wurtzite GaN alloyed with Er at 50% of the cation sites, stress-free, one quasi-random Ga24Er24N48 cell, single domain by HSE06 (remark: not checked against measurements) -> piezoelectric constant e33 2.36 C m⁻², piezoelectric constant e31 -0.58 C m⁻², piezoelectric constant e15 -0.20 C m⁻², effective piezoelectric stress coefficient e31,f of a clamped film -2.21 C m⁻²
delta-Ni5Ga3, r2SCAN structure, axes c < a < b by HSE06 -> average Fermi velocity 6.05 ×10⁵ m/s
(0001) surface of β-Si3N4 bearing 6.0 NH2 and 6.0 NH per square nanometer, band of the N-H stretch of weakly hydrogen-bonded NH bonded to two Si (2 modes per cell) at the reacting site before the step N-H* + SiH2I2 → N-SiH2I* + HI, 1.5 nm² cell by PBEsol (remark: such values missed their lab check in r2SCAN+rVV10) -> intensity-weighted centroid of the harmonic frequencies 3162 cm^-1
the gas-phase ion-pair formation e⁻ + Si2F6 → SiF3⁺ + SiF3⁻ + e⁻, parent molecule: hexafluorodisilane by ωB97M-V//ωB97X-D3(BJ) (remark: not checked against measurements) -> 0 K thermochemical threshold energy 10.20 eV